{"formula": "surface reaction HfNBr3_ads → HfBr3_ads + N_ads on HfN(100) terminated by both Hf and N atoms", "xc": "harmonic transition-state theory on optB88-vdW//rev-vdW-DF2", "remark": "the same calculation in rev-vdW-DF2 missed its lab check on barriers; no saddle, and the path may rise further", "log₁₀ of the forward rate constant kf (s⁻¹) at 200 °C": -18.2, "log₁₀ of the forward rate constant kf (s⁻¹) at 300 °C": -12.8, "log₁₀ of the forward rate constant kf (s⁻¹) at 400 °C": -9.0, "log10 kb (s⁻¹ per site, unit coverages) at 300 °C": 11.6}
{"formula": "orthorhombic IrSi (iridium monosilicide)", "sg": "Pnma", "case": "freestanding 1.66-nm-thick (101)-oriented thin film, 24 atomic layers, Ir termination top and bottom, bulk-truncated d12(Ir–Si) = 0.21 Å", "xc": "PBEsol on rescaled r²SCAN geometries", "remark": "functionals differ widely on its moments", "highest atom-resolved magnetic moment [μB]": 0.00}